First-principles data

white tin (Sn), +1% strain applied along the [100] axis by WC -> calculated band-gap energy 0.00 eV; vs expt.: unstrained Sn (I41/amd): band gap 0 eV (a metal, no gap)
BaGa2Al4 in Cmmm by DFT (LDA) -> calculated band-gap energy 0.00 eV
LaAlS2 in Pmn21 by HISS -> calculated band-gap energy 1.97 eV
CdAgCu in I4mm by hybrid DFT (HSE06) -> calculated band-gap energy 0.00 eV
MgHgS2 in I-42d by PBEsol+D3(BJ) -> calculated band-gap energy 1.48 eV
In6AlAs6Bi in R3m by HISS -> calculated band-gap energy 0.00 eV
La2Cu2I in P-6m2 by hybrid DFT (HSE06) -> calculated band-gap energy 0.00 eV
Rb2Na2TiTe4 in C222 by HISS -> calculated band-gap energy 2.27 eV